Computed values

Crystal  Space group  Theory  RI  Double refraction
NaLiN2O6  Pc  r2SCAN, of the electrons alone, at long wavelengths  1.533  0.238
CuNaF4  I4/mcm  r2SCAN, of the electrons alone, at long wavelengths  1.599  0.072
ReVO6  I4  r2SCAN, of the electrons alone, at long wavelengths  2.872  1.242
Hf2SiO6  Imm2  r2SCAN, of the electrons alone, at long wavelengths  2.029  0.158
Li2CaSnS4  I-42m  r2SCAN, of the electrons alone, at long wavelengths  2.195  0.042
Al2Ba3As4  Pnma  r2SCAN, of the electrons alone, at long wavelengths  2.906  0.102
AcNaS2  R-3m  r2SCAN, of the electrons alone, at long wavelengths  2.111  0.200
NiGeS  Pca2_1  r2SCAN, of the electrons alone, at long wavelengths  5.042  0.127